compound & symmetry & theory & permittivity at 633 nm (ε1) & permittivity at 633 nm (ε2) \\
\hline
La2PtAu3 & Pmm2 & r2SCAN & -1.7 & 9.9 \\